Computed values

[r²SCAN] Lu2TaNbO8 (P-1): direction-averaged hole mass mh (harmonic mean) = 1.778 mₑ
[MS-B86bl] NaAg2AlCl6 (Fm-3m) (remark: doubtful): direction-averaged hole mass mh (harmonic mean) = 1.772 mₑ
[mTASK] Kr (Im-3m) (remark: doubtful): direction-averaged hole mass mh (harmonic mean) = 3.997 mₑ
[r2SCAN+D3(BJ)] C4H5N3O2 (P1), at 2 GPa: direction-averaged hole mass mh (harmonic mean) = 1.622 mₑ
[r2SCAN+D3(BJ)] WMo3S6Se2 (Imm2), +1.8% shear strain between [001] and [100]: direction-averaged hole mass mh (harmonic mean) = 0.762 mₑ, E_strained − E_unstrained = 1.594 meV atom⁻¹, stress in shear = 1.532 GPa
[PBEsol] RbKCl2F12 (R-3), -1% biaxial strain in the (11-20) plane: direction-averaged hole mass mh (harmonic mean) = 4.453 mₑ, E_strained − E_unstrained = 0.879 meV atom⁻¹, mean in-plane stress (negative in compression) = -0.346 GPa
[PBEsol] BaMnAs2O8 (C2/m) (remark: doubtful): direction-averaged hole mass mh (harmonic mean) = 2.523 mₑ
[rev-vdW-DF2] ZnCN2 (R-3m) (remark: doubtful): direction-averaged hole mass mh (harmonic mean) = 0.883 mₑ
[PBEsol] Ga4TeSeS2, sheet: direction-averaged hole mass mh (harmonic mean) = 0.214 mₑ
[PBEsol] Ni2In-type BaF2, at 8 GPa: direction-averaged hole mass mh (harmonic mean) = 1.966 mₑ, median ħω of optical transitions = 12.85 eV
[r²SCAN] RaSrSTe (R3m), on the lattice of BaSrSTe: direction-averaged hole mass mh (harmonic mean) = 0.515 mₑ, shear modulus (VRH average) = 23.87 GPa, isotropic Young's modulus in the Voigt–Reuss–Hill (VRH) scheme = 60.89 GPa, stiffness matrix element C11 = 72.78 GPa, stiffness matrix element C12 = 26.33 GPa
[mBEEF] KNa4Br5 (Immm): direction-averaged hole mass mh (harmonic mean) = 1.470 mₑ
[SCAN+rVV10] SnGeSi8 (Imm2): direction-averaged hole mass mh (harmonic mean) = 0.204 mₑ
[r²SCAN] TlVF8 (Amm2), -1% uniaxial strain along [001] (remark: doubtful): direction-averaged hole mass mh (harmonic mean) = 0.876 mₑ
[LDA] RbKCu2C4 (P-4m2), at 6 GPa: direction-averaged hole mass mh (harmonic mean) = 2.713 mₑ
[GLLB-SC] Rh4Sb4SeS3 (R3), +3% biaxial strain in the (0001) plane, other dimensions held: direction-averaged hole mass mh (harmonic mean) = 0.374 mₑ
[rVV10] CHI3 (P63), at 3 GPa: direction-averaged hole mass mh (harmonic mean) = 0.561 mₑ
[mBJ] corundum-type In2O3 (R-3c) (remark: doubtful): direction-averaged hole mass mh (harmonic mean) = 1.789 mₑ
[LDA] Ge2H7N3O2 (P-1) (remark: doubtful): direction-averaged hole mass mh (harmonic mean) = 2.802 mₑ
[WC] H3GaNF3 (Aem2), +1.5% biaxial strain in the (010) plane (remark: doubtful): direction-averaged hole mass mh (harmonic mean) = 4.044 mₑ
[r²SCAN] Y3Sc3Al2N8 (R3m): direction-averaged hole mass mh (harmonic mean) = 0.450 mₑ
[PBEsol] NaLi2AcSb2 (P-3m1): direction-averaged hole mass mh (harmonic mean) = 0.263 mₑ, shear modulus (VRH average) = 31.59 GPa, isotropic Young's modulus in the Voigt–Reuss–Hill (VRH) scheme = 75.11 GPa, stiffness matrix element C11 = 86.27 GPa, stiffness matrix element C12 = 17.03 GPa
[MS0] Cd3ZnS2Te2 (R3m): direction-averaged hole mass mh (harmonic mean) = 0.262 mₑ
[AM05] SrSi4O9 (C2) (remark: doubtful): direction-averaged hole mass mh (harmonic mean) = 2.204 mₑ
[PBEsol] ZnS (P63mc), -1.2% uniaxial strain along [11-20]: direction-averaged hole mass mh (harmonic mean) = 0.421 mₑ, E_strained − E_unstrained = 0.959 meV atom⁻¹, stress along the uniaxial loading direction (positive for tension) = -1.213 GPa [experiment: unstrained ZnS (wurtzite, P63mc): hole mass = 0.6 m_e]
[PBEsol] LuHfNO2 (Imma): direction-averaged hole mass mh (harmonic mean) = 0.343 mₑ, median ħω of optical transitions = 6.213 eV
[r²SCAN] CaIn2Te4 (I422), -3% biaxial strain in the (001) plane: direction-averaged hole mass mh (harmonic mean) = 0.446 mₑ, E_strained − E_unstrained = 11.49 meV atom⁻¹, mean in-plane stress (negative in compression) = -1.858 GPa
[HSE06+D3] C7H5P (Pc) (remark: doubtful): direction-averaged hole mass mh (harmonic mean) = 2.768 mₑ
[rev-vdW-DF2] Ge4Sb2S7 (R-3m), -1% uniaxial strain along [1-100] (remark: doubtful): direction-averaged hole mass mh (harmonic mean) = 0.206 mₑ
[PBEsol] SrCu6F8 (R-3), +1.5% biaxial strain in the (0001) plane (remark: doubtful): direction-averaged hole mass mh (harmonic mean) = 5.199 mₑ
[AK13] SbAlCl6 (C2/m) (remark: doubtful): direction-averaged hole mass mh (harmonic mean) = 4.093 mₑ
[PBEsol] OsTlBr6 (R-3m), +1.5% uniaxial strain along [11-20], other dimensions held (remark: doubtful): direction-averaged hole mass mh (harmonic mean) = 1.226 mₑ